DFT results

Compound, Functional, Remark, Log10 of the high-pressure rate constant in s⁻¹ (200 °C), Log10 of the high-pressure rate constant in s⁻¹ (300 °C), Log10 of the high-pressure rate constant in s⁻¹ (400 °C)
gas-phase reaction PH2(SH) → PH + H2S, transition-state theory on ωB97M(2)//PBE0-D3(BJ), not checked against measurements; the products need a change of spin, -13.9, -9.1, -5.7
gas-phase reaction SiMe3(OMe) → SiHMe3 + HCHO, transition-state theory on r2SCAN-D4//PBE0-D3(BJ), not checked against measurements, -20.4, -14.6, -10.5
the gas-phase reaction HfCp2(NMe2)2 → HfCp2H(NMe2) + MeN=CH2, transition-state theory on ωB97M(2)//PBE0-D3(BJ), not checked against measurements, -11.3, -7.0, -4.1
the gas-phase reaction GaH2(iPr) → GaH3 + propene, transition-state theory on ωB97M(2)//PBE0-D3(BJ), not checked against measurements, -2.5, 0.2, 2.1
gas-phase reaction ZrCp(OiPr)3 → ZrCp(OH)(OiPr)2 + propene, transition-state theory on ωB97M-V//PBE0-D3(BJ), not checked against measurements, -16.5, -11.3, -7.6
the gas-phase reaction TiCl3(NEtMe) → TiHCl3 + MeN=CHMe, transition-state theory on ωB97M-V//PBE0-D3(BJ), not checked against measurements; the saddle lies below the separated products, -9.1, -5.2, -2.4
gas-phase reaction Ti(NHMe)(NMe2)3 → TiH(NMe2)3 + HN=CH2, transition-state theory on CCSD(T)//PBE0-D3(BJ), not checked against measurements, -9.9, -5.9, -3.1
gas-phase reaction ZnHCl → Zn + HCl, transition-state theory on CCSD(T)//PBE0-D3(BJ), not checked against measurements, -16.9, -11.5, -7.7